{"compound": "initially unpassivated palladium (111) surface with hydrogen adsorbed to an areal density of 11.4 atoms/nm²", "system": "cell area 0.79 nm²", "method": "r2SCAN+rVV10", "remark": "from a provisional projection; r2SCAN+rVV10's magnetism here may be an artefact", "mean ICOHP of the intact back bonds to Pd before the modification (surface Pd bonded to 2 H of the added atoms) [eV]": -0.91, "mean ICOHP of the intact back bonds to Pd after the modification (surface Pd bonded to 2 H of the added atoms) [eV]": -0.77}